DFT results

amorphous WO3, reaction W-O + HCl → W-Cl + H-O of one molecule with one W-O bond, at one 1.81 Å bond picked as typical, with the attacked W bonded to 4 O, and the leaving O to 2 W at an angle of 124° to the bond, before the molecule comes / r2SCAN+rVV10 (remark: a learned potential made the glass; its cells are open ones, with large voids) / net atomic charge on the attacked W (Bader) 2.90 e / partial charge (Bader) on the leaving O -1.08 e